formula, space group, system, functional, remark, surface energy [J/m2]
tetragonal RhPdZnGa intermetallic, No. 99, "(110) facet, 6.4 Å thin film", r2SCAN meta-GGA, -, 1.39
wolframite-type MoMgO4(001) surface, No. 13, 7.3 Å thin film, DFT-LDA, doubtful: it includes the strain energy of another functional's geometry, 1.50
Sr2MgS3, P-3m1, "(10-10) surface, 3.5 Å film", DFT-LDA, doubtful: it includes the strain energy of another functional's geometry, 1.13
Hf3NbCN2, Imm2, "(010) surface, 6.8 Å film", r2SCAN meta-GGA, -, 1.57
Y2Co3Ge, P63/mmc, "(10-10) surface, 9.0 Å film", HSE06 hybrid DFT, doubtful: it includes the strain energy of another functional's geometry, -0.50
orthorhombic La2RhSn4 intermetallic, No. 38, "(110) facet, 8.1 Å thin film", HSE06 hybrid DFT, doubtful: it includes the strain energy of another functional's geometry, 1.00
BaMg5Pt2, Immm, "(100) surface, 10.8 Å film", r2SCAN meta-GGA, -, 0.86
orthorhombic Sc2Pt5Zn intermetallic, No. 55, "(100) facet, 13.9 Å thin film", OFR2, doubtful: it includes the strain energy of another functional's geometry, 2.10
K2NiF4-type Ca2SiO4(001) surface, No. 139, 11.6 Å thin film, HSE06 hybrid DFT, -, 0.80
trigonal Sc2C (scandium carbide), No. 164, "(10-10) facet, 8.5 Å thin film", HSE06 hybrid DFT, doubtful: it includes the strain energy of another functional's geometry, 1.63
orthorhombic SrPd2Sb (strontium palladium antimonide), No. 62, "(001) facet, 9.5 Å thin film", HSE06 hybrid DFT, doubtful: it includes the strain energy of another functional's geometry, 1.00
Ir2In3, P-3m1, "(0001) surface, 22.0 Å film", DFT-LDA, -, 1.34